- reaction Ta(CH3OH)N* → TaN* + CH3OH* on N-terminated ε-TaN(10-11): harmonic transition-state theory on optB88-vdW//rev-vdW-DF2 (remark: the same calculation in rev-vdW-DF2 missed its lab check on barriers; the barrier may be far too high, as the path may not begin at the reactant's lowest pose) log10 of the forward rate constant in s⁻¹ (200 °C) 0.1, log10 of the forward rate constant in s⁻¹ (300 °C) 2.3, log10 of the forward rate constant in s⁻¹ (400 °C) 3.8, log10 of the backward rate constant in s⁻¹ (300 °C, per site at unit coverages) 1.5
- reaction Mo(CH3NCH2)(N(CH3)2)* → Mo(N(CH3)2)* + CH3NCH2* on Si-terminated hexagonal MoSi2(10-11): harmonic transition-state theory on rev-vdW-DF2 (remark: this method missed its lab check on barriers; only an estimate, as no saddle converged) log10 of the forward rate constant in s⁻¹ (200 °C) 10.7, log10 of the forward rate constant in s⁻¹ (300 °C) 11.0, log10 of the forward rate constant in s⁻¹ (400 °C) 11.2, log10 of the backward rate constant in s⁻¹ (300 °C, per site at unit coverages) 8.4
- elementary step Rh(CH2CHCH2)(CH2CHCH)* → Rh(CH2CHCH2)* + CH2CHCH* on Si-terminated RhSi(011) in the MnP structure (b < a < c setting): harmonic transition-state theory on r2SCAN+rVV10//rev-vdW-DF2 (remark: the same calculation in rev-vdW-DF2 missed its lab check on barriers; the saddle has no imaginary mode on a rigid slab; the barrier may be too low, as DFT didn't follow the whole path) log10 of the forward rate constant in s⁻¹ (200 °C) 7.5, log10 of the forward rate constant in s⁻¹ (300 °C) 8.6, log10 of the forward rate constant in s⁻¹ (400 °C) 9.3, log10 of the backward rate constant in s⁻¹ (300 °C, per site at unit coverages) 5.1
- loss of one H atom from adsorbed AlH3 to the Mo(110) surface, leaving AlH2* and H*: harmonic transition-state theory on rev-vdW-DF2 (remark: this method missed its lab check on barriers) log10 of the forward rate constant in s⁻¹ (200 °C) 9.9, log10 of the forward rate constant in s⁻¹ (300 °C) 10.4, log10 of the forward rate constant in s⁻¹ (400 °C) 10.7, log10 of the backward rate constant in s⁻¹ (300 °C, per site at unit coverages) 7.8, log10 of the reaction probability per collision from the gas (300 °C) 0.0
- TiI2* + H* → TiI* + HI* over the Al-terminated γ-TiAl (110) surface: harmonic transition-state theory on rev-vdW-DF2 (remark: this method missed its lab check on barriers; only an estimate, as no saddle converged) log10 of the forward rate constant in s⁻¹ (200 °C, per site at unit coverages) -11.0, log10 of the forward rate constant in s⁻¹ (300 °C, per site at unit coverages) -6.5, log10 of the forward rate constant in s⁻¹ (400 °C, per site at unit coverages) -3.3, log10 of the backward rate constant in s⁻¹ (300 °C, per site at unit coverages) 13.1
- loss of one H atom from adsorbed CH2CH to the Ir(111) surface, leaving CH2C* and H*: harmonic transition-state theory on optB88-vdW//rev-vdW-DF2 (remark: the same calculation in rev-vdW-DF2 missed its lab check on barriers) log10 of the forward rate constant in s⁻¹ (200 °C) 11.2, log10 of the forward rate constant in s⁻¹ (300 °C) 11.6, log10 of the forward rate constant in s⁻¹ (400 °C) 11.8, log10 of the backward rate constant in s⁻¹ (300 °C, per site at unit coverages) 7.1
- the reaction Ru(PhEt)(chd)* + O* → Ru(cyclo[C(CHCH3)CHCHCHCHCH])(chd)* + OH* on Ru(0001) precovered with 7.5 O per nm², 1.59 nm² cell, PhEt: ethylbenzene, chd: 1,3-cyclohexadiene: harmonic transition-state theory on optB88-vdW//rev-vdW-DF2 (remark: the same calculation in rev-vdW-DF2 missed its lab check on clean surfaces' barriers; may be too fast, as any rise to the separated fragments isn't counted) log10 of the forward rate constant in s⁻¹ (200 °C, per site at unit coverages) 1.0, log10 of the forward rate constant in s⁻¹ (300 °C, per site at unit coverages) 3.3, log10 of the forward rate constant in s⁻¹ (400 °C, per site at unit coverages) 4.9
- the reaction AlH(CH3)2Cl* + RuCl(CO)3* → Ru(CH3)Cl(CO)3* + AlH(CH3)Cl* on Al-terminated RuAl(100): harmonic transition-state theory on r2SCAN+rVV10//rev-vdW-DF2 (remark: the same calculation in rev-vdW-DF2 missed its lab check on barriers) log10 of the forward rate constant in s⁻¹ (200 °C, per site at unit coverages) -9.8, log10 of the forward rate constant in s⁻¹ (300 °C, per site at unit coverages) -6.0, log10 of the forward rate constant in s⁻¹ (400 °C, per site at unit coverages) -3.4, log10 of the backward rate constant in s⁻¹ (300 °C, per site at unit coverages) 2.0
- the reaction Rh(cod)(Cp)* + O* → Rh(cyclo[CH2CH2CHCHCH2CHCHCH])(Cp)* + OH* on Rh(111), cod: 1,5-cyclooctadiene: harmonic transition-state theory on optB88-vdW//rev-vdW-DF2 (remark: the same calculation in rev-vdW-DF2 missed its lab check on barriers; DFT didn't follow the whole path) log10 of the forward rate constant in s⁻¹ (200 °C, per site at unit coverages) 0.2, log10 of the forward rate constant in s⁻¹ (300 °C, per site at unit coverages) 2.4, log10 of the forward rate constant in s⁻¹ (400 °C, per site at unit coverages) 4.0
- H2O(ads) → OH(ads) + H(ads) on Al-terminated Al3Ti(110): harmonic transition-state theory on r2SCAN+rVV10//rev-vdW-DF2 (remark: the same calculation in rev-vdW-DF2 missed its lab check on barriers) log10 of the forward rate constant in s⁻¹ (200 °C) 7.5, log10 of the forward rate constant in s⁻¹ (300 °C) 8.3, log10 of the forward rate constant in s⁻¹ (400 °C) 8.9, log10 of the backward rate constant in s⁻¹ (300 °C, per site at unit coverages) 0.2, log10 of the reaction probability per collision from the gas (300 °C) -2.0
- bond-breaking step that turns adsorbed CHOH into adsorbed COH plus hydrogen adatom on Al/Rh-terminated RhAl(110): harmonic transition-state theory on rev-vdW-DF2 (remark: this method missed its lab check on barriers) log10 of the forward rate constant in s⁻¹ (200 °C) 7.1, log10 of the forward rate constant in s⁻¹ (300 °C) 8.1, log10 of the forward rate constant in s⁻¹ (400 °C) 8.9, log10 of the backward rate constant in s⁻¹ (300 °C, per site at unit coverages) 4.9
- reaction step from AlH3Cl* and WO2Cl* to WHO2Cl* and AlH2Cl* on the W(110) facet: harmonic transition-state theory on rev-vdW-DF2 (remark: this method missed its lab check on barriers) log10 of the forward rate constant in s⁻¹ (200 °C, per site at unit coverages) 7.0, log10 of the forward rate constant in s⁻¹ (300 °C, per site at unit coverages) 7.9, log10 of the forward rate constant in s⁻¹ (400 °C, per site at unit coverages) 8.5, log10 of the backward rate constant in s⁻¹ (300 °C, per site at unit coverages) 10.2
- the reaction Al(N(CH3)2)2(iPr-amd)* → Al(N(CH3)2)2* + iPr-amd* on Al/Co-terminated CoAl(110), iPr-amd: N,N'-diisopropylacetamidinate: harmonic transition-state theory on r2SCAN+rVV10//rev-vdW-DF2 (remark: the same calculation in rev-vdW-DF2 missed its lab check on barriers; the slab's lower magnetic state isn't used) log10 of the forward rate constant in s⁻¹ (200 °C) 12.7, log10 of the forward rate constant in s⁻¹ (300 °C) 12.6, log10 of the forward rate constant in s⁻¹ (400 °C) 12.5, log10 of the backward rate constant in s⁻¹ (300 °C, per site at unit coverages) 6.7, log10 of the reaction probability per collision from the gas (300 °C) 0.0
- the reaction Ti(NH)Br2* → Ti(HBr)NBr* on N/Ti-terminated TiN(100): harmonic transition-state theory on rev-vdW-DF2 (remark: this method missed its lab check on barriers) log10 of the forward rate constant in s⁻¹ (200 °C) -16.8, log10 of the forward rate constant in s⁻¹ (300 °C) -11.5, log10 of the forward rate constant in s⁻¹ (400 °C) -7.8, log10 of the backward rate constant in s⁻¹ (300 °C) 11.8
- reaction SiBr* → Br* + Si* on Si-terminated TiSi(210) (axes b < c < a): harmonic transition-state theory on optB88-vdW//rev-vdW-DF2 (remark: the same calculation in rev-vdW-DF2 missed its lab check on barriers) log10 of the forward rate constant in s⁻¹ (200 °C) 11.8, log10 of the forward rate constant in s⁻¹ (300 °C) 12.0, log10 of the forward rate constant in s⁻¹ (400 °C) 12.1, log10 of the backward rate constant in s⁻¹ (300 °C, per site at unit coverages) 9.5
- the reaction SiHF3* → SiHF2* + F* on Si-terminated C54-TiSi2(111): harmonic transition-state theory on optB88-vdW//rev-vdW-DF2 (remark: the same calculation in rev-vdW-DF2 missed its lab check on barriers; a pose with a barely broken bond is lower; a lower path, on which other bonds change too, may exist) log10 of the forward rate constant in s⁻¹ (200 °C) 0.4, log10 of the forward rate constant in s⁻¹ (300 °C) 2.4, log10 of the forward rate constant in s⁻¹ (400 °C) 3.8
- reaction Co(Cp)* → Co* + (Cp)* on Co/Si-terminated CoSi2(110): harmonic transition-state theory on r2SCAN+rVV10//rev-vdW-DF2 (remark: the same calculation in rev-vdW-DF2 missed its lab check on barriers) log10 of the forward rate constant in s⁻¹ (200 °C) 9.5, log10 of the forward rate constant in s⁻¹ (300 °C) 10.3, log10 of the forward rate constant in s⁻¹ (400 °C) 10.9, log10 of the backward rate constant in s⁻¹ (300 °C, per site at unit coverages) 7.2
- the reaction AlBrCl* → AlCl* + Br* on Al/Sc-terminated Al3Sc(111): harmonic transition-state theory on RPBE//rev-vdW-DF2 log10 of the forward rate constant in s⁻¹ (200 °C) 11.5, log10 of the forward rate constant in s⁻¹ (300 °C) 11.7, log10 of the forward rate constant in s⁻¹ (400 °C) 11.8, log10 of the backward rate constant in s⁻¹ (300 °C, per site at unit coverages) 10.1
- bond-breaking step that turns adsorbed CH3CHCH2 into adsorbed CH2CHCH2 plus hydrogen adatom on Al/Ni-terminated NiAl(110): harmonic transition-state theory on rev-vdW-DF2 (remark: this method missed its lab check on barriers) log10 of the forward rate constant in s⁻¹ (200 °C) 3.6, log10 of the forward rate constant in s⁻¹ (300 °C) 5.3, log10 of the forward rate constant in s⁻¹ (400 °C) 6.4, log10 of the backward rate constant in s⁻¹ (300 °C, per site at unit coverages) 6.0, log10 of the reaction probability per collision from the gas (300 °C) -8.5
- reaction N2* → 2 N* on Ni/Si-terminated NiSi(010) (axes b < a < c): harmonic transition-state theory on optB88-vdW//rev-vdW-DF2 (remark: the same calculation in rev-vdW-DF2 missed its lab check on barriers; a much lower path may exist) log10 of the forward rate constant in s⁻¹ (200 °C) -4.3, log10 of the forward rate constant in s⁻¹ (300 °C) -1.6, log10 of the forward rate constant in s⁻¹ (400 °C) 0.4, log10 of the backward rate constant in s⁻¹ (300 °C, per site at unit coverages) -15.8, log10 of the reaction probability per collision from the gas (300 °C) -14.1
- bond-breaking step that turns adsorbed CH3C(C)NC into adsorbed CH2C(C)NC plus hydrogen adatom on Co/Si-terminated CoSi(100): harmonic transition-state theory on RPBE//rev-vdW-DF2 log10 of the forward rate constant in s⁻¹ (200 °C) 3.7, log10 of the forward rate constant in s⁻¹ (300 °C) 5.2, log10 of the forward rate constant in s⁻¹ (400 °C) 6.3, log10 of the backward rate constant in s⁻¹ (300 °C, per site at unit coverages) 9.5
- the reaction CHCHCCO* → C2H2* + CCO* on Cu(111): harmonic transition-state theory on rev-vdW-DF2 (remark: this method missed its lab check on barriers) log10 of the forward rate constant in s⁻¹ (200 °C) 0.1, log10 of the forward rate constant in s⁻¹ (300 °C) 2.3, log10 of the forward rate constant in s⁻¹ (400 °C) 3.9, log10 of the backward rate constant in s⁻¹ (300 °C, per site at unit coverages) 3.8
- the reaction CH3CH(CH2)NCHCNC(CH2)CH3* → CH3CH(CH2)NCHCNC(CH2)CH2* + H* on Ni-terminated δ-Ni2Si(100) (axes b < a < c): harmonic transition-state theory on r2SCAN+rVV10//rev-vdW-DF2 (remark: the same calculation in rev-vdW-DF2 missed its lab check on barriers) log10 of the forward rate constant in s⁻¹ (200 °C) 4.1, log10 of the forward rate constant in s⁻¹ (300 °C) 5.5, log10 of the forward rate constant in s⁻¹ (400 °C) 6.6, log10 of the backward rate constant in s⁻¹ (300 °C, per site at unit coverages) 7.4
- reaction CuCl* → Cu* + Cl* on Al-terminated θ-CuAl2(001) precovered with 15.7 Al per nm², 1.46 nm² of surface per periodic cell: harmonic transition-state theory on RPBE//rev-vdW-DF2 (remark: the surface itself rearranges; an adsorbed state may be short-lived; it may split as it lands) log10 of the forward rate constant in s⁻¹ (200 °C) 11.9, log10 of the forward rate constant in s⁻¹ (300 °C) 12.0, log10 of the forward rate constant in s⁻¹ (400 °C) 12.1
- the reaction chd* → cyclo[CH2CHCHCHCHCH]* + H* on Ni(111), chd: 1,3-cyclohexadiene: harmonic transition-state theory on RPBE//rev-vdW-DF2 log10 of the forward rate constant in s⁻¹ (200 °C) 10.8, log10 of the forward rate constant in s⁻¹ (300 °C) 11.2, log10 of the forward rate constant in s⁻¹ (400 °C) 11.4, log10 of the backward rate constant in s⁻¹ (300 °C, per site at unit coverages) 7.3, log10 of the reaction probability per collision from the gas (300 °C) -5.5
- CN(ads) → C(ads) + N(ads) on Co(0001): harmonic transition-state theory on r2SCAN+rVV10//rev-vdW-DF2 (remark: the same calculation in rev-vdW-DF2 missed its lab check on barriers) log10 of the forward rate constant in s⁻¹ (200 °C) -12.3, log10 of the forward rate constant in s⁻¹ (300 °C) -7.9, log10 of the forward rate constant in s⁻¹ (400 °C) -4.8, log10 of the backward rate constant in s⁻¹ (300 °C, per site at unit coverages) 3.4
- reaction SiCH3* → CH3* + Si* on Ru/Si-terminated CsCl-type RuSi(110): harmonic transition-state theory on rev-vdW-DF2 (remark: this method missed its lab check on barriers) log10 of the forward rate constant in s⁻¹ (200 °C) -3.1, log10 of the forward rate constant in s⁻¹ (300 °C) -0.5, log10 of the forward rate constant in s⁻¹ (400 °C) 1.4, log10 of the backward rate constant in s⁻¹ (300 °C, per site at unit coverages) 8.1
- the reaction CpH* → (Cp)* + H* on Si-terminated PtSi(011) (axes b < a < c): harmonic transition-state theory on RPBE//rev-vdW-DF2 (remark: a much lower path may exist) log10 of the forward rate constant in s⁻¹ (200 °C) 0.2, log10 of the forward rate constant in s⁻¹ (300 °C) 2.5, log10 of the forward rate constant in s⁻¹ (400 °C) 4.2, log10 of the backward rate constant in s⁻¹ (300 °C, per site at unit coverages) 3.8, log10 of the reaction probability per collision from the gas (300 °C) -6.1
- the reaction SiHF2* → SiHF* + F* on Si-terminated IrSi(011) (axes b < a < c): harmonic transition-state theory on optB88-vdW//rev-vdW-DF2 (remark: the same calculation in rev-vdW-DF2 missed its lab check on barriers; the saddle has no imaginary mode on a rigid slab; the barrier may be far too high, as the path may not begin at the reactant's lowest pose) log10 of the forward rate constant in s⁻¹ (200 °C) 9.1, log10 of the forward rate constant in s⁻¹ (300 °C) 9.7, log10 of the forward rate constant in s⁻¹ (400 °C) 10.2, log10 of the backward rate constant in s⁻¹ (300 °C, per site at unit coverages) 7.5